Simulation summary

According to rev-vdW-DF2, an ordered monolayer of the silanetriol C6H8O3Si (O-H* + R-Si(OH)3 → O-Si(OH)2R* + H2O, R = phenyl) on hydroxylated monoclinic ZrO₂ (1̄11) with a bridging OH coverage of 4.5 per nm² (4.51 molecules per square nanometre, with 2 in the computational cell) (remark: this kind of calculation missed its lab check; such tilts were far too large; the silanes aren't cross-linked; includes a rearrangement of the surface) has a mean θ_tilt (tail axis to surface normal) of 17 deg. According to rev-vdW-DF2, an ordered monolayer of C6H6O (R-OH → RO* + ½ H2, R = phenyl) on bare TiN(100) surface (4.48 molecules per square nanometre, with 2 in the computational cell) (remark: this kind of calculation missed its lab check; such tilts were far too large) has a mean θ_tilt (tail axis to surface normal) of 26 deg. According to rev-vdW-DF2, an ordered monolayer of the thiol C12H23F3S (R-SH → RS* + H*, R = 12,12,12-trifluorododecyl, H* on a surface anion) on clean wurtzite ZnO(101̄0) slab (2.39 molecules per square nanometre, with 2 in the computational cell) (remark: this kind of calculation missed its lab check; such tilts were far too large) has a mean θ_tilt (tail axis to surface normal) of 64 deg.